formula; system; functional; remark; result
phosphorus-doped oxide (PSG) with 1 P per 8 Si (Si32P4O74 cell); reaction P=O + NH3 → P(NH2)-OH of one molecule with one P=O bond, at one 1.45 Å bond picked as typical, with the attacked P bonded to 4 O, and the double bond's O to 1 P, with the molecule beside it, before it reacts; r2SCAN+rVV10; the glass is a bond-switching model; "distance from the attacked P to the double bond's O 1.45 Å; separation between the P under attack and the incoming molecule's N 5.48 Å; N(molecule)–H(transferred) distance 1.02 Å; distance from the double bond's O to the transferred H 5.17 Å"
BPSG oxide with atomic ratios B/Si = 3/14 and P/Si = 2/14 (simulation cell Si28B6P4O75); reaction P=O + H2O → P(OH)-OH of one molecule with one P=O bond, at one 1.45 Å bond picked as typical, with the attacked P bonded to O at 1.45, O at 1.57, O at 1.57 and O at 1.58 Å, and the double bond's O to P at 1.45 Å, the 1st of 2 such, in the product; r2SCAN+rVV10; the glass is a bond-switching model; "distance from the attacked P to the double bond's O 1.62 Å; separation between the P under attack and the incoming molecule's O 1.63 Å; O(molecule)–H(transferred) distance 2.00 Å; distance from the double bond's O to the transferred H 0.97 Å"